crystal & space group & functional & ΔHf [eV atom⁻¹] \\
\hline
In₂P₂S₂Te₃Se₃ & P1 & PBEsol & -0.17 \\
PtLaAs & P6₃/mmc & r2SCAN & -1.48 \\
ZnLa₃Mg₂ & Cmmm & r2SCAN & -0.19 \\
InGe & Fd3̄m & r2SCAN & 0.35 \\
SnPd₂Au₂Sb & I4mm & PBEsol & -0.28 \\
RbAu2PS4 & I222 & HSE06 & -0.52 \\
W₂Si & P3̄m1 & PBEsol & 0.14 \\
ordered In₀.₄Sc₀.₆N & C2/m & r2SCAN+D3(BJ) & -1.33 \\